1. Sc2TiO5 [Cmcm], (001) surface, 20.0 Å film: HSE06 conduction band minimum below the vacuum level 3.40 eV
2. Pt₂SSe₃, free-standing 2D crystal: HSE06 (remark: doubtful) conduction band minimum below the vacuum level 4.43 eV
3. Mo₅Se₈Te₂, free-standing 2D crystal: LDA conduction band minimum below the vacuum level 3.99 eV
4. UAg2Tl2Se4 [C2/m], (010) surface, 4.2 Å film: r²SCAN conduction band minimum below the vacuum level 4.52 eV
5. Mg2Al2S2Se3, neutral Se vacancy (3-fold site) in a sheet, 36-atom cell: PBEsol conduction band minimum below the vacuum level 4.49 eV
6. cesium manganese bromide (CsMnBr₃) [P6₃/mmc, #194], (101̄0) surface plane, 6.5 Å slab: PBEsol (remark: not the ground state) conduction band minimum below the vacuum level 3.40 eV
7. vacancy-ordered double perovskite Cs2HfBr6 [Fm-3m], (111) surface, 6.2 Å film: HSE12s conduction band minimum below the vacuum level 2.48 eV
8. Cd2SeTe [P4/nmm], (100) surface, 8.3 Å film: r²SCAN conduction band minimum below the vacuum level 3.75 eV